First-principles data

MgAl2TiO6 (R3), ε = -3.6% along [0001], all other strain components zero by PBEsol → minimum optical phonon frequency ω_min at the Γ point (imaginary modes negative) 258.5 cm⁻¹
CaLa2InO (P4/mmm) by HSE06 → calculated bandgap energy 0.00 eV
Be4CdZn3Te8 (P3m1) by r2SCAN → lattice parameter a 4.179 Å, c 27.86 Å, density ρ 5.382 g/cm^3, nearest-neighbor distance averaged over all atoms 2.524 Å
Mg3Ru2Ag (P4/mmm) by BEEF-vdW → formation energy 0.02 eV per atom
Li2AlBSe4 (I-4) by PET-MAD-S 1.6 (machine-learned potential) (remark: without LO-TO splitting) → ω_max(Γ) 561 cm⁻¹
AsPTe3 (P2/m) by HLE16 (remark: doubtful: the gap is so narrow that the bands may be inverted) → orientationally averaged effective hole mass (harmonic average) 0.271 m_e
Sn6SeTe5 (C2/m) by AM05 (remark: doubtful: it includes the strain energy of another functional's geometry) → formation energy -0.29 eV per atom
TaOsRh2 (C2/m) by PBEsol → average DOS within approximately ±0.4 eV of the Fermi level 0.683 states/eV per atom
Li2CdSnSe2Te2 (C2) by SevenNet-0 (machine-learned potential) → volume per atom 29.9 Å³/atom
Co2Pd3Pt3 (Fmmm) by optB86b-vdW → average DOS within approximately ±0.4 eV of the Fermi level 1.439 states/eV per atom, spin polarization around the Fermi energy -50.45 %, largest on-site spin moment 1.970 μ_B
CdPt5P (P4/mmm) by r2SCAN → volume per atom 15.7 Å³/atom
BaNaAuF6 (C2) by SevenNet-0 (machine-learned potential) (remark: without LO-TO splitting) → ω_max(Γ) 581 cm⁻¹
YCuTe2 (P2/m) by r2SCAN → avg. NN distance at the Te site (2 neighbors) 2.616 Å
SrCdAsI (R-3m) by PET-OMat-S+D3(BJ) (machine-learned potential) → volume per atom 31.9 Å³/atom
Mg2PtAg (Fm-3m) by HSE06 (remark: doubtful: it includes the strain energy of another functional's geometry) → formation energy -0.61 eV per atom
CoPt2NiAl4 (Cmmm) by HSE06 → average DOS within approximately ±0.2 eV of the Fermi level 0.280 states/eV per atom